crystal, space group, case, method, remark, result
Pt6MgSi, "P4/mmm, #123", -, OFR2, -, density of states within about 0.2 eV of the Fermi energy 0.622 states/eV per atom
SnInZn3Se2, "R-3m, #166", -, HSE, -, density of states within about 0.2 eV of the Fermi energy 0.148 states/eV per atom
NiIrMo2, "Pmm2, #25", -, OFR2, -, density of states within about 0.2 eV of the Fermi energy 0.747 states/eV per atom; ⟨vF⟩ 3.979 10⁵ m/s
Ga2Au2ScSr, "P-3m1, #164", -, DFT-LDA, -, density of states within about 0.2 eV of the Fermi energy 0.473 states/eV per atom
Sn2Cd2SeTe3, "R3m, #160", -, HSE, -, density of states within about 0.2 eV of the Fermi energy 0.071 states/eV per atom
CoRhW2, "I4/mmm, #139", -, GGA-PBEsol, -, density of states within about 0.2 eV of the Fermi energy 0.514 states/eV per atom; ⟨vF⟩ 6.346 10⁵ m/s; G_VRH 146.1 GPa; Hill-averaged Young's modulus 379.3 GPa; single-crystal elastic constant C11 420.7 GPa; single-crystal elastic constant C12 314.4 GPa
MnLaBaO4, "I4mm, #107", -, optB88-vdW, -, density of states within about 0.2 eV of the Fermi energy 0.168 states/eV per atom; DOS spin polarization near EF 78.62 %; largest local magnetic moment (spin contribution) 3.553 Bohr magnetons
Au2Pt3, "R-3m, #166", shear strain of +3% between the [11-20] and [0001] directions, r²SCAN, -, density of states within about 0.2 eV of the Fermi energy 0.927 states/eV per atom; energy relative to the unstrained structure 1.134 meV/atom; shear component of the stress tensor 0.780 GPa
Sc2TeS, P63/mmc, -, WC, -, density of states within about 0.2 eV of the Fermi energy 0.324 states/eV per atom
CuAu2Hf, "P4/mmm, #123", at the lattice parameters of TaAu2Cu, r2SCAN+SOC, -, density of states within about 0.2 eV of the Fermi energy 0.503 states/eV per atom
AlCuRh2, "P4/mmm, #123", -, HSE, -, density of states within about 0.2 eV of the Fermi energy 0.566 states/eV per atom; ⟨vF⟩ 4.460 10⁵ m/s
Sr2LiSi, Amm2, on the lattice of Sr2CuSi, rev-vdW-DF2, -, density of states within about 0.2 eV of the Fermi energy 0.675 states/eV per atom; ⟨vF⟩ 2.693 10⁵ m/s
PtGeSi, P-62m, -, r²SCAN, doubtful: it relaxed to a cell whose proportions differ from the given one's by over 8%, density of states within about 0.2 eV of the Fermi energy 0.414 states/eV per atom
Ti6InGa, P-6m2, on the lattice of Ti6InBi, r2SCAN+SOC, -, density of states within about 0.2 eV of the Fermi energy 0.861 states/eV per atom
In2Cu2Pd2TiZr, "P-4m2, #115", -, GGA-PBEsol, -, density of states within about 0.2 eV of the Fermi energy 0.466 states/eV per atom; G_VRH 40.18 GPa; Hill-averaged Young's modulus 110.5 GPa; single-crystal elastic constant C11 231.3 GPa; single-crystal elastic constant C12 72.38 GPa; single-crystal elastic constant C13 138.1 GPa
AgCuZrMg, "F-43m, #216", at the lattice parameters of MgZrAuAg, HSE, -, density of states within about 0.2 eV of the Fermi energy 0.416 states/eV per atom; ⟨vF⟩ 5.198 10⁵ m/s
Pd2SrAs2, "I4/mmm, #139", at the lattice parameters of SrCo2As2, WC, -, density of states within about 0.2 eV of the Fermi energy 0.797 states/eV per atom
PtIr5, "Cmmm, #65", "+2% biaxial strain in (001), no Poisson relaxation", HSE, -, density of states within about 0.2 eV of the Fermi energy 0.848 states/eV per atom; energy relative to the unstrained structure 28.24 meV/atom; average in-plane stress (tensile positive) 15.05 GPa
AuMgP, "P4/nmm, #129", -, GGA-PBEsol, -, density of states within about 0.2 eV of the Fermi energy 0.120 states/eV per atom
CaY2SnN, P4/mmm, -, rSCAN, -, density of states within about 0.2 eV of the Fermi energy 0.396 states/eV per atom
Pt2W, "Immm, #71", uniaxial strain ∥ [100]: -2.25%, SCAN+rVV10, -, density of states within about 0.2 eV of the Fermi energy 0.475 states/eV per atom; ⟨vF⟩ 6.540 10⁵ m/s; uniaxial normal stress (compression negative) -12.26 GPa
YCaGe2, "Amm2, #38", at the lattice parameters of CaYSi2, HSEsol, -, density of states within about 0.2 eV of the Fermi energy 0.422 states/eV per atom; ⟨vF⟩ 4.607 10⁵ m/s
CoRuHfSi, "F-43m, #216", -, GGA-PBEsol, -, density of states within about 0.2 eV of the Fermi energy 0.438 states/eV per atom; ⟨vF⟩ 3.146 10⁵ m/s; DOS spin polarization near EF 60.67 %; G_VRH 65.85 GPa; Hill-averaged Young's modulus 179.9 GPa; single-crystal elastic constant C11 298.2 GPa
W2NbZrGe2, "P4mm, #99", at the lattice parameters of ZrNbV2Ge2, HSE, -, density of states within about 0.2 eV of the Fermi energy 0.383 states/eV per atom